When the reaction Ni* + 2 Cl* + TMEDA(g) → Ni vacancy + NiCl2(TMEDA)(g) (TMEDA = tetramethylethylenediamine) at a top Ni atom (originally bonded to 5 Cl) on NiCl2 (10-14) (cell area 1.44 nm²) is calculated with RPBE//r2SCAN+rVV10 (remark: not checked against measurements), the ΔE_rxn per atom removed (overall reaction) is 0.11 eV.